DFT results

crystal & case & functional & remark & result \\
\hline
the aqueous reaction HF + Si(NH2)(NHSiH3)3 → SiH3(NH2) + SiF(NH2)(NHSiH3)2 & undissociated molecules at 1 mol/L in pure water, no explicit solvent & LC-ωPBE-D3(BJ)/SMD//B3LYP-D4 & checked against only a few measurements; the continuum hydrates HF too weakly & Gibbs energy of reaction at 25 °C -74.7 kJ/mol \\
reaction SiF$_{2}$(OSiH$_{3}$)$_{2}$ + H$_{3}$PO$_{4}$ → SiF$_{2}$(OSiH$_{3}$)(OP(O)(OH)$_{2}$) + SiH$_{3}$(OH) in aqueous solution & 1 M undissociated species in pure water, implicit solvent only & ωB97M-V/SMD//B3LYP-D4 & checked against only a few measurements & Gibbs energy of reaction at 25 °C 22.4 kJ/mol; electronic energy of reaction 15.6 kJ/mol \\
aq. reaction producing SiH$_{3}$(NH$_{2}$) + SiHF(NH$_{2}$)$_{2}$ from HF + SiH(NH$_{2}$)$_{2}$(NHSiH$_{3}$) & 1 M undissociated species in pure water, implicit solvent only & DLPNO-CCSD(T)/CBS//B3LYP-D4 plus ωB97M-V/SMD solvation & checked against only a few measurements; the continuum hydrates HF too weakly & Gibbs energy of reaction at 25 °C -81.4 kJ/mol \\
aqueous reaction H2O + H10OSi5 (SMILES O[SiH]1[SiH2][SiH2][SiH2][SiH2]1) → SiH(OH)2(SiH2SiH2SiH2SiH3) & 1 M undissociated species in pure water, implicit solvent only & PBE0-D3(BJ)/SMD//B3LYP-D4 & checked against only a few measurements & Gibbs energy of reaction at 25 °C -69.9 kJ/mol \\